First-principles data

formula	functional	shortest bond from adsorbate Rh to surface Rh [Å]	shortest bond from adsorbate C to surface Rh [Å]	longest Rh-C bond length within the adsorbate [Å]	longest C-C bond length within the adsorbate [Å]
Rh(CH2CHCHCH2)/Rh(100)	rev-vdW-DF2	2.49	2.10	2.18	1.46